Calculated properties

According to scalar-relativistic r2SCAN, an isolated pair of neutral Zn and In atoms (lowest electronic state found, positive if the In end is positive) has a dipole at 2.2 Å internuclear separation of -0.25 D, a dipole at 2.4 Å internuclear separation of -0.23 D and a dipole at 2.6 Å internuclear separation of -0.19 D.
According to RPBE, Mn at the fcc Cu Σ7 (321)[-111] symmetric tilt GB (one solute atom per 0.96 nm²) (remark: only its sign in r2SCAN was checked against measurements) has a solute-induced change in the work of separation per solute atom in the Rice-Wang model, solute staying where cleavage leaves it (negative = embrittling) of 0.29 eV.
At the HSE06 ΔSCF on r2SCAN+rVV10 geometries level, a surface O atom (bonded to Hf, and to Si of the adsorbate; accepting an H bond from O; 0.1 Å above the adsorbate-free surface's top heavy atom) beside reacted Si(nPr)Cl3 (split into C3H7Cl2Si (on O) and Cl (on Hf)) on OH-terminated amorphous HfO<sub>2</sub> (6.7 OH nm⁻²) (coverage 0.84 per nm²) (remark: its lab check passed, but had no case like this; one small patch, and a learned potential made the glass; other products may be lower) shows an O 1s binding energy (referenced to the vacuum level of the adsorbate-free surface, calibrated to one measured line) of 535.79 eV and a ΔBE(O 1s) vs. the substrate peak of 1.44 eV.
According to DD-PBE0 on HSE06 geometries, Fe at the Ga position (FeGa) in gallium nitride (GaN) (charge 0, spin 5/2, about C3v symmetry, nucleus: Ga with 4 N at 1.94 to 1.95 Å, 3.19 Å from the atom with the most spin, mean of 6 alike) (remark: the isotropic part lacks core polarization) has an isotropic hf interaction constant a of ⁶⁹Ga of 7.01 MHz and a b(⁶⁹Ga) (axial hf term, A∥ = a + 2b) of 0.99 MHz.
At the RPBE level, the Si atom adsorbed on the Nb/Si-terminated (11-20) surface of C40 NbSi<sub>2</sub> (ideal cut, lowest-energy termination) (remark: not checked against measurements; this ideal face wouldn't be stable in equilibrium) shows an effective formation energy for the stoichiometric composition of the bulk at 300 °C, relative to that bulk of -0.35 eV.
At the harmonic transition-state theory on rev-vdW-DF2 level, the dissociation of adsorbed H<sub>2</sub>O into adsorbed OH and H on Ir(111) (remark: this method missed its lab check on barriers) shows a log10(k<sub>1</sub>/s⁻¹), forward step, T = 200 °C of 5.2, a log10(k<sub>1</sub>/s⁻¹), forward step, T = 300 °C of 6.3, a log10(k<sub>1</sub>/s⁻¹), forward step, T = 400 °C of 7.1, a log10 k<sub>b</sub> (s⁻¹ per site, unit coverages) at 300 °C of 8.6 and a log10 of the reactive sticking probability at 300 °C of -4.5.
According to hybrid DFT (HSE06), Sb at a substitutional site (SbC) in diamond (C) (charge +1) (remark: from a small supercell, whose images affect the defect strongly) has a d(Sb–C) for the 4 closest C atoms of 1.86 Å and a Sb–C stretching force constant for the 4 nearest C neighbors of 38.6 eV/Å².
According to DFT (r2SCAN), antipolar orthorhombic (Pbca) Hf<sub>0.5</sub>Zr<sub>0.5</sub>O<sub>2</sub> doped with 3.12 cat.% Cd, charge-compensated by oxygen vacancies on 1.56% of the O sites (stress-free, one quasi-random Zr16Hf15CdO63 cell) (remark: not checked against measurements) has a smallest pseudocubic lattice constant of 5.028 Å, an intermediate pseudocubic lattice constant of 5.101 Å and a longest pseudocubic lattice constant of 5.254 Å.
According to DFT (r2SCAN), an O atom (neighbours Ga at 1.81 Å (which has 5 O), Ga at 1.83 Å (4 O), Zn at 1.92 Å (4 O); 3.01 Å from the defect) at an O vacancy holding one H (charge -1; as H on metal; the missing O was bonded to 2 Ga and 1 Zn; nearest metals Ga at 1.7 Å, Zn at 1.8 Å, Ga at 2.5 Å, Zn at 3.1 Å and Zn at 3.3 Å) in amorphous Ga-Zn-O with Ga:Zn = 1:5 (remark: not checked against measurements; a learned potential made the glass; metals trap two of the electrons, and in HSE06 such forms are almost never as stable as charge +1; without the cell's charged background, about 0.2 eV higher per unit of positive charge; with the core hole its sign may differ) has an initial-state chemical shift of the O 1s binding energy from its mean in the defect-free film of -0.59 eV and an initial-state O 1s core-level binding energy shift relative to the same atom in the defect-free structure of -0.77 eV.
According to ωB97M-V without VV10//ωB97X-D3(BJ), gaseous Zr(allyl)Cl3 (name: (allyl)trichlorozirconium) (remark: not checked against measurements) has a static isotropic electronic polarizability α<sub>iso</sub> of 17.7 Å3.
According to ωB97M-V/SMD//B3LYP-D4 with 12 explicit outer waters, [Pt(H<sub>2</sub>O)<sub>4</sub>]^2+ + C<sub>2</sub>H<sub>3</sub>N<sub>3</sub> <=> [Pt(C<sub>2</sub>H<sub>3</sub>N<sub>3</sub>)(H<sub>2</sub>O)<sub>3</sub>]^2+ + H<sub>2</sub>O (aqueous) (ligand, in any protonation state: 1,2,4-triazole) (remark: this method missed its lab check; the method's mean absolute error on like measurements is 1.8 log units) has a common logarithm of the equilibrium binding constant at 25 °C of 10.4 and a Δ<sub>r</sub>G° at 25 °C of -59.5 kJ mol⁻¹.
At the rev-vdW-DF2 level, the band of the symmetric Ru-N stretch of NH2 bonded to two Ru (mixed with the skeletal bend at Ru bonded to N and 9 Ru; one mode per cell) at the reacting site after the step NH3 → NH2* + H* (NH3 dissociates at a bond to H) on pristine Ru(0001) (1.0 nm² cell) (remark: the product may have lower forms) shows a mean bond distance of the stretching bonds of 2.106 Å.
At the PBEsol on rescaled r2SCAN geometries level, the Al_Mo–Al_Mo defect pair in Mo (Im-3m, no. 229) (108-site supercell) (remark: the same calculation in r2SCAN missed its lab check on indium's pairs in Cu and Ag; may not be converged with the k-mesh) shows an E<sub>b</sub> of the most stable configuration found (E<sub>b</sub> > 0 for attraction) of 0.031 eV.
At the PBEsol + dilute-defect thermodynamics level, a W vacancy (VW) in Al-W compound Al<sub>5</sub>W (P6<sub>3</sub>22, no. 182) (remark: the same calculation in r2SCAN missed its lab check on diffusion in compounds) shows an apparent defect formation energy at 300 °C, stoichiometric composition of 2.10 eV, an apparent activation energy of defect formation at 300 °C for a 0.2 at.% Al excess of 0.87 eV and an apparent activation energy of defect formation at 300 °C for a 0.2 at.% W excess of 3.38 eV.
At the hybrid DFT (HSE06) level, a regular Si-O bond near the interface of HfO2/SiO2 on Si0.75Ge0.25(001) strained to Si (0.5 Å into the amorphous SiO2 from interface 1, the upper (001) face of Si0.75Ge0.25 against SiO2, total charge 0, reaction: Si-O + H2 → Si-H + H-O) (remark: one path at one site in one model; may include a change elsewhere in the stack; the reactants have a lower arrangement; not checked against measurements) shows a forward barrier height of 1.89 eV and a reaction energy (negative = exothermic) of 0.85 eV.
At the ωB97X-D3(BJ) level, gaseous NbF2⁻ (triplet, anion of: niobium difluoride) shows a harmonic wavenumber of normal mode 1 of 4 in order of increasing frequency of 60 cm^-1, a harmonic wavenumber of normal mode 2 of 4 in order of increasing frequency of 65 cm^-1, a harmonic wavenumber of normal mode 3 of 4 in order of increasing frequency of 574 cm^-1 and a harmonic wavenumber of normal mode 4 of 4 in order of increasing frequency of 602 cm^-1.
According to DFT (r2SCAN), an O atom (neighbours Ga at 1.81 Å (which has 4 O), Zn at 1.93 Å (5 O), Zn at 2.01 Å (3 O); 2.6 Å from the defect) at interstitial H (charge -1; as H on metal; nearest metals Zn at 1.6 Å, Zn at 1.8 Å, Ga at 2.6 Å, Zn at 2.7 Å and In at 3.2 Å) in a-InGaZnO<sub>4</sub> (remark: not checked against measurements; a learned potential made the glass; usually not the lowest form at this charge; without the cell's charged background, about 0.2 eV higher per unit of positive charge; with the core hole its sign may differ) has an initial-state chemical shift of the O 1s binding energy from its mean in the defect-free film of -0.78 eV and an initial-state O 1s core-level binding energy shift relative to the same atom in the defect-free structure of -0.50 eV.
According to RPBE//r2SCAN+rVV10, the reaction H2O(g) → OH* + H* (dissociative adsorption) at two neighbouring rebonded atoms at a step's foot (bare Si and bare Si) on clean stepped Si(001)-2×1 with rebonded SB steps (4.73 nm² cell) (remark: not checked against measurements; a structure isn't fully relaxed; its electronic state is in doubt; the steps were kept buckled, though a level form with spins is lower in some methods) has a reaction energy ΔE, separated reactants → product of -2.23 eV.
According to transition-state theory on rev-vdW-DF2//r2SCAN+rVV10, the reaction [C5H14NSi]* + Ta(NMe2)5 → NMe2* + [C5H14NSi]Ta(NMe2)4* (Ta(NMe2)5 = pentakis(dimethylamido)tantalum) at a full inhibitor layer of (dimethylamino)trimethylsilane (bound by SiMe3(NMe2) → SiC5H14N* + ½ H2; 2.0 per nm²) on pristine W(110) (1.48 nm² cell, gas at 10 Pa) (remark: not checked against measurements; from a constrained structure, not a true saddle; the final products' energy is unknown; with estimated vibrations) has a log10 of the site-normalised net rate (s⁻¹) at 150 °C, parallel reactions not considered of -54.3, a log10 of the site-normalised net rate (s⁻¹) at 250 °C, parallel reactions not considered of -45.1 and a log10 of the site-normalised net rate (s⁻¹) at 350 °C, parallel reactions not considered of -38.8.
According to r2SCAN-D4/SMD//B3LYP-D4, the aqueous cleavage of the Si-H bond of Si(GeH3)(OH)2-H (a cluster model of SiGe) by OH⁻ (3 further explicit waters, etchant at 1 mol/L, an alternative to the lowest path found, associative path) (remark: this method missed its lab check) has a Gibbs free energy barrier at 25 °C (largest rise from the reactants or any preceding minimum) of 50.2 kJ mol⁻¹.
At the RPBE//r2SCAN+rVV10 level, the reaction O-Hf(C5H5)(NMe2)(OH)* + H2O → O-Hf(C5H5)(OH)2* + HNMe2 (co-reactant's ligand exchange; following O-H* + HfCp(NMe2)3 → O-Hf(C5H5)(NMe2)2* + HNMe2 and then O-Hf(C5H5)(NMe2)2* + H2O → O-Hf(C5H5)(NMe2)(OH)* + HNMe2; the grafted Hf is bonded to one O of the surface) on hydroxylated α-cristobalite SiO<sub>2</sub>(101) with 4.9 single silanols per nm² (1.63 nm² cell) (remark: r2SCAN+rVV10 missed its lab check on barriers) shows an E<sub>a</sub> (relative to the adsorbed state) of 0.59 eV, an energy of the transition state above the separated reactants of 0.34 eV, an energy barrier of the reverse surface reaction, from adsorbed products of 1.06 eV and an energetic span of the reaction path, desorption included (largest rise from any state to a later one) of 0.59 eV.
According to ωB97M-V//ωB97X-D3(BJ), the gas-phase reaction WOCl<sub>4</sub> + HI → WOCl<sub>3</sub>I + HCl (remark: this method missed its lab check on activation energies) has an activation enthalpy ΔH‡ at 298 K for the singlet pathway from isolated reactants of 50.8 kJ mol⁻¹.
At the LAK ΔSCF on r2SCAN geometries level, the O atom (of those within 4 Å) whose 1s level changes most at interstitial H (charge -1) in amorphous oxide with a metal composition of In:Ga:Zn = 1:3:2 (remark: not checked against measurements; a learned potential made the glass; some sites aren't minima in HSE06; some sites include a lasting rearrangement of the glass; most sites probably have a lower form) shows an O 1s binding energy shift scatter (1σ, 20 sites) of 0.40 eV.
According to r2SCAN+rVV10, the etch step (*N)2(*NH)ZrF + HF(g) → (*N)2ZrF2···*NH2 (HF adding across the Zr-N back bond (to *NH); Zr in place of the reacting Si atom; the site also has a dative bond to *NH) on β-Si3N4(0001) with 6.0 NH2 and 6.0 NH per nm² (1.50 nm² cell) has a computed thin-slab bandgap (before the etch step, surface states included) of 3.83 eV, a computed energy gap E<sub>g</sub> of the thin slab with its surface states at the transition state of 3.71 eV and a computed bandgap of the thin slab with surface states in the adsorbed-product configuration of 3.82 eV.
At the harmonic transition-state theory on optB88-vdW//rev-vdW-DF2 level, the reaction Al(CH3CH(CH2)CH3)(CH3)* → Al(CH3CH(CH2)CH3)* + CH3* on Al-terminated Al3Ti(110) (remark: the same calculation in rev-vdW-DF2 missed its lab check on barriers; no saddle, as the path falls straight to the products) shows a log10(k<sub>1</sub>/s⁻¹), forward step, T = 200 °C of 11.3, a log10(k<sub>1</sub>/s⁻¹), forward step, T = 300 °C of 11.4, a log10(k<sub>1</sub>/s⁻¹), forward step, T = 400 °C of 11.5 and a log10 k<sub>b</sub> (s⁻¹ per site, unit coverages) at 300 °C of 11.1.
According to ωB97M-V/SMD//B3LYP-D4, the first intermediate on the reaction profile for Si-Ge bond breaking in water with HF as the etchant (SiGe represented by the SiH(GeH<sub>3</sub>)(OH)-GeH<sub>3</sub> cluster) (3 further explicit waters, etchant at 1 mol/L, associative path; at this point: adduct) has a Wiberg bond order between the central Si and the leaving Ge of 0.75, a charge of the central Si in Knizia's intrinsic atomic orbital scheme of 1.00 e, an IAO charge on the leaving Ge of -0.02 e and a bond order (Wiberg) of the new Si–F linkage of 0.38.
At the B2GP-PLYP-D3(BJ)//ωB97X-D3(BJ) level, gaseous GeCl3(OMe) (name: trichloro(methoxy)germane) (remark: not checked against measurements) shows an ionization energy without geometry relaxation of 11.25 eV, an adiabatic ionization potential of 10.39 eV, an electron affinity (vertical) of 0.10 eV, an EA_ad of 1.54 eV and an anion vertical electron detachment energy (VEDE) of 3.25 eV.
According to B2GP-PLYP-D3(BJ)//ωB97X-D3(BJ), the gas-phase bond fission of ZrH<sub>3</sub>(SH) yielding ZrH<sub>2</sub>(SH) + H (remark: not checked against measurements) has a bond strength (BDE, 0 K) of 2.98 eV.
According to RPBE//rev-vdW-DF2, CH<sub>3</sub>CHCH<sub>2</sub> on N-terminated ε-TaN(10-11) (remark: the same calculation in rev-vdW-DF2 missed its lab check) has a binding energy to the surface (negative if bound) of -0.95 eV and a formation energy ΔE<sub>f</sub> with respect to gaseous CH<sub>4</sub> and H<sub>2</sub> of 2.09 eV.
At the r2SCAN+rVV10 level, atomic H adsorbed on AlN(0001), with three F for every four top Al atoms (coverage 1.00 per nm²) (remark: the slab has an unscreened polarization field; a bond of the surface opens) shows a deformation energy of the substrate of 2.34 eV, an E<sub>int</sub> between the deformed adsorbate and surface of -3.18 eV, a dispersion component of the adsorption energy from the nonlocal correlation functional of -0.01 eV, a ZPE change on adsorption of 0.31 eV and a harmonic wavenumber of the highest-frequency adsorbate mode of 3176 cm^-1.
At the transition-state theory on PBE0-D3(BJ) level, the gas-phase reaction TiCl3(NHEt) → TiCl3(NH2) + C2H4 (remark: not checked against measurements) shows a log10 k<sub>uni</sub> (s⁻¹) in the high-pressure limit at 200 °C of -19.4, a log10 k<sub>uni</sub> (s⁻¹) in the high-pressure limit at 300 °C of -13.5 and a log10 k<sub>uni</sub> (s⁻¹) in the high-pressure limit at 400 °C of -9.4.
At the ωB97M-V//ωB97X-D3(BJ) level, gaseous CoCl2(NMe3) (name: dichloro(trimethylamine)cobalt) shows a Co 3d contribution to the orbital occupied by the extra electron at the optimized anion geometry of 82 %, a Co 4s contribution to the orbital occupied by the extra electron at the optimized anion geometry of 11 % and an RMS orbital radius of the additional electron in the relaxed negative ion of 1.1 Å.